DFT results

Calculations on the (100) surface of Hg2SeTe in Pmn21 (13.4 Å film) with LAK yield a theoretical bandgap of 0.6 eV.
Calculations on the (100) surface plane of Na2MgSnSe4 (sodium magnesium tin selenide) in I-4 (17.2 Å thick film) with MS1 yield a theoretical bandgap of 2.2 eV.
With HSE, we obtain for the (010) surface plane of MgCdZnSe3 (magnesium cadmium zinc selenide) in Imm2 (4.2 Å thick film) a theoretical bandgap of 3.2 eV.
With HISS, we obtain for BeCN2 in I-4m2 a theoretical bandgap of 5.7 eV.
With r²SCAN, we obtain for the (11-20) surface of MoRhCo2 in P3m1 (8.0 Å film) a theoretical bandgap of 0.0 eV.
With HSE, we obtain for the (100) surface plane of MgHg4Se5 (magnesium mercury selenide) in I-4m2 (8.7 Å thick film) a theoretical bandgap of 1.5 eV.
Calculations on Rh2ZnPdBi8 in I4/mmm with HSE yield a theoretical bandgap of 0.0 eV.
Calculations on TiMo3 in P21/m with HSE yield a theoretical bandgap of 0.0 eV.
With PBE0, we obtain for Cd3BeS2Te2 in Pm a theoretical bandgap of 1.9 eV.
Calculations on the (110) surface plane of In2Te (indium telluride) in C2/m (12.4 Å thick film) with optB88-vdW yield a theoretical bandgap of 0.0 eV.
With vdW-DF-C09, we obtain for intermetallic CoNi in R-3m a theoretical bandgap of 0.0 eV.
With HSE12s, we obtain for Ba2CaCu2ZnO6 in P4/mmm a theoretical bandgap of 0.0 eV.
Calculations on the (11-20) surface plane of SrAuP (strontium gold phosphide) in P63/mmc (4.3 Å thick film) with HSE yield a theoretical bandgap of 1.3 eV.
With HISS+SOC, we obtain for the (010) surface of Ag2CdSiS3Se in Cm (11.7 Å film) a theoretical bandgap of 2.8 eV.
Calculations on a free-standing 2D crystal of BiGaSnTe (bismuth gallium tin telluride) in R3m (N = 2 layers) with DFT-LDA yield a theoretical bandgap of 0.0 eV.
Calculations on intermetallic Cu3Au5In in Cm with GGA-PBEsol yield a theoretical bandgap of 0.0 eV.
Calculations on a (010) film of Ca6Pd5Ag (about 15 Å thick ({110} on the underlying cubic axes)) with MS-PBEl yield a theoretical bandgap of 0.0 eV.
Calculations on a free-standing 2D crystal of InSbSTe2 in Pm (N = 2 layers) with HSEsol yield a theoretical bandgap of 0.4 eV.
Calculations on Ir4Sb4Se3S in R3 with r²SCAN yield a theoretical bandgap of 1.5 eV.
Calculations on a free-standing 2D crystal of MoVTe4 (molybdenum vanadium telluride) in Cm (N = 2 layers) with HISS+SOC yield a theoretical bandgap of 0.0 eV.
With HSE, we obtain for the (010) surface plane of InAl3P4 (indium aluminum phosphide) in Cm (3.9 Å thick film) a theoretical bandgap of 2.9 eV.
With optB88-vdW, we obtain for the (010) surface plane of Ca2AuGe2 (calcium gold germanide) in C2/m (6.6 Å thick film) a theoretical bandgap of 0.0 eV.
Calculations on intermetallic MnAu5Cu6 in Immm with HSE yield a theoretical bandgap of 0.0 eV.
With HSE, we obtain for Hg4Sn2SiGeAs8 in Amm2 a theoretical bandgap of 0.0 eV.